First-principles data

When alpha-ZrNCl (Pmmn, orthorhombic) is calculated with r2SCAN+rVV10, the ΔH_f is -2.13 eV/atom.
We ran DFT (PBE) on Sn4P3 (R-3m, rhombohedral) and found that its ΔH_f is -0.05 eV/atom.
We ran r2SCAN meta-GGA on ThAgSi (P63/mmc, hexagonal) and found that its ΔH_f is -0.48 eV/atom.
When Y3Pt5Al6 (Immm, orthorhombic) is calculated with r2SCAN meta-GGA, the ΔH_f is -1.20 eV/atom.